Calculated properties

rearranged amorphous Al2O3 with F, recoil ejection of AlF from the surface, 18.28 eV center-of-mass recoil of AlF along the outward normal, with its Al atom 1.40 Å below the highest atom and 3 Al-O bonds to the substrate, cell area 1.11 nm², T = 0 K, one trajectory | r2SCAN molecular dynamics (remark: a learned potential made the glass) | kinetic energy of the AlF along the normal (at 6.18 fs) 16.69 eV | kinetic energy of the AlF along the normal (at 12.52 fs) 13.50 eV | kinetic energy of the AlF along the normal (at 19.33 fs) 10.15 eV | kinetic energy of the AlF along the normal (at 28.59 fs) 6.77 eV | kinetic energy of the AlF along the normal (at 38.4 fs) 5.10 eV | kinetic energy of the AlF along the normal (at 49.38 fs) 4.03 eV